Within PBE, rhombohedral Ta2Nb3N5 in No. 166 (at 20 GPa) is found to have a length of lattice vector a of 3.071 angstrom, a c-axis lattice parameter of 37.52 angstrom, a crystal density of 11.55 g/cm3, a mean nearest-neighbour (NN) spacing of 2.161 angstrom, a shortest Nb–neighbor distance in the first coordination shell of 2.174 angstrom and a maximum distance from Nb to its first-shell neighbors of 2.191 angstrom.